Crystal; Case; Functional; Shortest O-Ru bond distance [angstrom]; Length of the longest oxygen–ruthenium bond [angstrom]; Interatomic distance of the O-W bond (substrate to adsorbate) [angstrom]
Ru(0001), with a quarter layer of O in hcp hollows (2×2); "surface O atom (bonded to 3 Ru, and to W of the adsorbate; 0.1 Å above the adsorbate-free surface's top heavy atom) beside intact adsorbed WCl5, coverage 0.99 per nm²"; r²SCAN+rVV10; 2.02; 2.07; 2.01